formula, case, theory, remark, result
a-Si3N4 with an areal density of 4.3 per nm² for NH2 and 4.3 per nm² for NH, "B2H6 adsorbed, in-plane cell area 1.16 nm², pressure of the gas 10 Pa", transition-state theory on r2SCAN+rVV10, not checked against measurements; one patch of a glass that a learned potential made; the slab has a lower form, "base-10 logarithm of the equilibrium fractional coverage of the intact adsorbate at 250 °C, without reactions -7.4"
"methylated a-SiO2 slab modeling SiOCH, bearing 2.8 Si-CH3 groups and 1.4 OH groups per nm²", "tricarbonyl(trimethylenemethane)ruthenium adsorbed on a full inhibitor layer of HCOOH (bound by HCOOH + OH* → CHO2* + H2O; 1.4 per nm²), less one molecule per cell,, in-plane cell area 1.45 nm², pressure of the gas 10 Pa", transition-state theory on ωB97M-V//r2SCAN+rVV10, not checked against measurements; one patch of a glass that a learned potential made; the slab may have a lower form; with estimated vibrations, "base-10 logarithm of the equilibrium fractional coverage of the intact adsorbate at 250 °C, without reactions -9.0"
clean Cu(111) surface, "H2O adsorbed on a full inhibitor layer of ethanethiol (bound by EtSH → C2H5S* + ½ H2; 6.1 per nm²), in-plane cell area 1.48 nm², pressure of the gas 10 Pa", transition-state theory on rev-vdW-DF2//r2SCAN+rVV10, r2SCAN+rVV10 missed its lab check on layers' densities and losses, "base-10 logarithm of the equilibrium fractional coverage of the intact adsorbate at 250 °C, without reactions -8.5"
amorphous Al2O3 with 7.2 OH per nm², "MoO2Cl2 adsorbed on a full inhibitor layer of 1,2,4-triazole (bound by triazole + OH* → C2H2N3* + H2O; 2.7 per nm²), 1.11 nm² cell, gas at 10 Pa", transition-state theory on HSE06-D3(BJ)//r2SCAN+rVV10, not checked against measurements; one patch of a glass that a learned potential made; the slab has a lower form; with estimated vibrations, "base-10 logarithm of the equilibrium fractional coverage of the intact adsorbate at 400 °C, without reactions -3.8"
pristine (100) surface of TiN, "tetrakis(ethylmethylamido)hafnium adsorbed, in-plane cell area 1.16 nm², pressure of the gas 10 Pa", transition-state theory on r2SCAN+rVV10, not checked against measurements; crowded by its periodic images, "base-10 logarithm of the equilibrium fractional coverage of the intact adsorbate at 250 °C, without reactions 0.0"
clean Ru(0001) surface, "RuO4 adsorbed on a full inhibitor layer of aniline (bound by aniline → C6H6N* + ½ H2; 1.9 per nm²), in-plane cell area 1.57 nm², pressure of the gas 10 Pa", transition-state theory on optB88-vdW//r2SCAN+rVV10, not checked against measurements; with estimated vibrations, "base-10 logarithm of the equilibrium fractional coverage of the intact adsorbate at 250 °C, without reactions 0.0"
bare W(110), "MoCl5 adsorbed on a full inhibitor layer of 1-hexyne (bound by BuCCH → C6H9* + ½ H2; 5.4 per nm²), less one molecule per cell,, 1.48 nm² cell, gas at 10 Pa", transition-state theory on optB88-vdW//r2SCAN+rVV10, "not checked against measurements; the adsorbed precursor is ionized, so this holds only at about one per cell; with estimated vibrations", "base-10 logarithm of the equilibrium fractional coverage of the intact adsorbate at 400 °C, without reactions -4.1"
amorphous HfO2 with 6.7 OH per nm², "tetrakis(tert-butoxo)hafnium adsorbed on a full inhibitor layer of butylphosphonic acid (bound by BuPO3H2 + OH* → PC4H10O3* + H2O; 3.3 per nm²), 1.19 nm² cell, gas at 10 Pa", transition-state theory on r2SCAN+rVV10, not checked against measurements; crowded by its periodic images; one patch of a glass that a learned potential made; with estimated vibrations, "base-10 logarithm of the equilibrium fractional coverage of the intact adsorbate at 250 °C, without reactions -8.2"
bare Mo(110), "MoO2Cl2 adsorbed on a full inhibitor layer of (dimethylamino)trimethylsilane (bound by SiMe3(NMe2) → SiC5H14N* + ½ H2; 2.0 per nm²), 1.54 nm² cell, gas at 10 Pa", transition-state theory on optB88-vdW//r2SCAN+rVV10, not checked against measurements; with estimated vibrations, "base-10 logarithm of the equilibrium fractional coverage of the intact adsorbate at 400 °C, without reactions -1.9"
non-crystalline TiO2 with 4.1 surface OH groups per square nanometer, "H2O adsorbed on a full inhibitor layer of bis(dimethylamino)dimethylsilane (bound by SiMe2(NMe2)2 + H* → SiC4H12N* + C2H7N; 2.0 per nm²), in-plane cell area 1.46 nm², pressure of the gas 10 Pa", transition-state theory on r2SCAN+rVV10, this method missed its lab check on layers' densities and losses; one patch of a glass that a learned potential made, "base-10 logarithm of the equilibrium fractional coverage of the intact adsorbate at 250 °C, without reactions -5.3"